Calculated properties

Ca3Au4Ga7 (C2/m) by r2SCAN -> unscreened plasma energy of free electrons 4.23 eV, least unscreened plasma energy over polarisations 3.38 eV, lowest plasmon 12.88 eV, plasmonic quality −ε1/ε2 at 633 nm 0.70, sunlight absorbed by an opaque piece 29 %, daylight through a 10 nm film 21 %
orthorhombic TiCr2B4 (Immm) by r2SCAN -> resistivity times mean free path along worst axis 18.1 ×10⁻¹⁶ Ω m²